With PBEsol+DMFT, we obtain for Ir5CoAl4 (P4/mmm) a largest screened d-shell local moment in the paramagnetic phase of 1.825 μB and a max. d-shell μ_inst of 2.012 μB.
With PBEsol+DMFT, we obtain for β-manganese(IV) oxide (+1.5% biaxial strain in the (001) plane) a largest screened d-shell local moment in the paramagnetic phase of 2.902 μB and a max. d-shell μ_inst of 3.108 μB.
Calculations on ZrMoS2Te2 (P-6m2) with PBEsol+DMFT yield a largest screened d-shell local moment in the paramagnetic phase of 0.135 μB, a max. d-shell μ_inst of 1.792 μB and a quasiparticle mass renormalisation of 1.046.
With PBEsol+DMFT, we obtain for 1T-Nb2CS2 a largest screened d-shell local moment in the paramagnetic phase of 0.000 μB, a max. d-shell μ_inst of 1.661 μB and a quasiparticle mass renormalisation of 1.046.
With PBEsol+DMFT, we obtain for C12H11Cl3CoN6 (P-1) (at 2 GPa) a largest screened d-shell local moment in the paramagnetic phase of 2.825 μB and a max. d-shell μ_inst of 2.859 μB.
With PBEsol+DMFT, we obtain for HfCr2AlC2 (P63/mmc) a largest screened d-shell local moment in the paramagnetic phase of 1.138 μB, a max. d-shell μ_inst of 2.224 μB and a quasiparticle mass renormalisation of 2.329.
With PBEsol+DMFT, we obtain for VPdS2 (P-6m2) a largest screened d-shell local moment in the paramagnetic phase of 0.313 μB, a max. d-shell μ_inst of 1.816 μB and a quasiparticle mass renormalisation of 1.316.
With PBEsol+DMFT, we obtain for cubic Heusler Mn3Ga a largest screened d-shell local moment in the paramagnetic phase of 2.288 μB and a max. d-shell μ_inst of 2.810 μB.
Calculations on Cr2Ir (Fd-3m) with PBEsol+DMFT yield a largest screened d-shell local moment in the paramagnetic phase of 0.135 μB, a max. d-shell μ_inst of 1.890 μB and a quasiparticle mass renormalisation of 1.169.
With PBEsol+DMFT, we obtain for CaYCo2Ga (Imm2) a largest screened d-shell local moment in the paramagnetic phase of 0.303 μB, a max. d-shell μ_inst of 1.435 μB and a quasiparticle mass renormalisation of 1.436.
Calculations on Ru2Co3Rh (Pmm2) with PBEsol+DMFT yield a largest screened d-shell local moment in the paramagnetic phase of 0.791 μB, a max. d-shell μ_inst of 1.678 μB and a quasiparticle mass renormalisation of 1.986.
Calculations on Mn2Ga2S5 (P63/mmc) (on the lattice of Co2Ga2S5) with PBEsol+DMFT yield a largest screened d-shell local moment in the paramagnetic phase of 4.372 μB and a max. d-shell μ_inst of 4.428 μB.
With PBEsol+DMFT, we obtain for MnCo2In3 (P4/mmm) a largest screened d-shell local moment in the paramagnetic phase of 3.153 μB and a max. d-shell μ_inst of 3.377 μB.
Calculations on Nb2AlC MAX phase (P63/mmc) (+1.2% uniaxial strain along [11-20]) with PBEsol+DMFT yield a largest screened d-shell local moment in the paramagnetic phase of 0.101 μB, a max. d-shell μ_inst of 1.697 μB and a quasiparticle mass renormalisation of 1.080.
Calculations on Ba3CaRh2O8 (P-3m1) with PBEsol+DMFT yield a largest screened d-shell local moment in the paramagnetic phase of 0.646 μB and a max. d-shell μ_inst of 1.376 μB.
Calculations on PdAu4 (Immm) with PBEsol+DMFT yield a largest screened d-shell local moment in the paramagnetic phase of 0.017 μB, a max. d-shell μ_inst of 0.618 μB and a quasiparticle mass renormalisation of 1.012.